Computed values

[PBEsol ΔSCF on r2SCAN+rVV10 geometries] bare (0001) surface of α-Al2O3, surface Al atom (bonded to 3 O, and to Br of the adsorbate; 0.5 Å above the adsorbate-free surface's top heavy atom) beside reacted HBr (split into Br (on Al) and H (on O)), surface concentration Γ = 0.73 nm⁻² (remark: its lab check passed, but had no case like this; its calibration, in a metal, may not carry over; other products may be lower): Al 2p3/2 core-level binding energy (CLBE, from the surface's pre-adsorption vacuum level, aligned to one measured peak) = 78.56 eV